Hf2ZrV2Se10 (C2/m) | rVV10 | mean atomic volume 23.9 Å3/atom
CuNi4Y2As3 (P-4m2), neutral Y interstitial, 30-atom cell, μi = μi(pure element) | DFT-LDA (remark: doubtful: it includes the strain energy of another functional's geometry) | defect formation enthalpy ΔHf 1.97 eV
AuSb (Fm-3m), (110) facet, 4.0 Å slab | DFT (PBEsol) | computed electronic band gap 0.00 eV
Ag5Al6 (C2/m) | HSE06 hybrid DFT | average DOS within approximately ±0.4 eV of the Fermi level 0.249 states/eV per atom